We ran HISS on the complex formed by an oxygen vacancy and oxygen-site nitrogen in alpha-alumina (space group R-3c, rhombohedral) (total spin moment of 1 μB in the 0 charge state and 0 μB in the -1 charge state) and found that its mass-weighted structural difference ΔQ = (Σ mi ΔR_i²)^½ between charge states 0 and -1 is 2.06 amu^½ Å and its peak atomic displacement for the 0/-1 charge-state pair is 0.24 Å.
When perovskite BaTiO3 with 6 La for Ba and 6 Al for Ti in 8 formula units (one quasi-random cell, stress-free, space group Ama2, pseudocubic axes a ≤ b ≤ c, single domain at 0 K and fixed strain) is calculated with DFT-LDA (remark: the same calculation in r2SCAN+rVV10 missed its lab check), the orientationally averaged static dielectric constant is 32.9, the εa(0) is 37.7, the static permittivity in the b direction is 30.5 and the εc(0) is 30.5.
When the gas-phase reaction LaCp2(tBu) → LaCp2 + tBu is calculated with a collision-limit estimate on PBE0-D3(BJ) (remark: not checked against measurements), the upper bound on log10(k∞/s⁻¹) at 200 °C is -2.1, the upper bound on log10(k∞/s⁻¹) at 300 °C is 1.9 and the upper bound on log10(k∞/s⁻¹) at 400 °C is 4.8.
We ran LAK on r²SCAN geometries on an In atom (bonded to 6 O at 2.08 to 2.31 Å) in non-crystalline In–Ga–Zn oxide with [In]:[Ga]:[Zn] = 3:1:1 (quenched sample no. 8, free of defects) (remark: such values missed their lab check, which had only other elements; a learned potential made the glass) and found that its C_Q (e²qQ/h) of ¹¹⁵In is -195 MHz.